Computed values

| crystal | method | remark | E_seg relative to the most stable bulk Cu site (negative = bound) [eV] |
|---|---|---|---|
| diffusion of Si along the Σ11 (113)[1-10] symmetric tilt GB in fcc Cu | DFT-r2SCAN | this method missed its lab check | -0.07 |